DFT results

r²SCAN on HSE06 geometries predicts that S on O's site in bixbyite In2O3 [Ia-3] (charge +1, spin 1/2, about C1 symmetry, nucleus: In with 5 O at 2.09 to 2.22 Å and 1 S at 2.81 Å, 2.81 Å from the atom with the most spin) (remark: this charge is never the stable one; the isotropic part lacks core polarization) has an isotropic ¹¹⁵In hyperfine coupling a of -55.5 MHz and an axial ¹¹⁵In hyperfine coupling b (A∥ = a + 2b) of 7.99 MHz. PBEsol on HSE06 geometries predicts that Al on Ga's site next to interstitial O in InGaZnO4 [P2/m] (Ga and Zn ordered in rows, charge +1, spin 1/2, about Cs symmetry, nucleus: In with 6 O at 2.13 to 2.36 Å, 2.36 Å from the atom with the most spin) (remark: the isotropic part lacks core polarization) has an isotropic ¹¹⁵In hyperfine coupling a of -17.1 MHz and an axial ¹¹⁵In hyperfine coupling b (A∥ = a + 2b) of -0.58 MHz.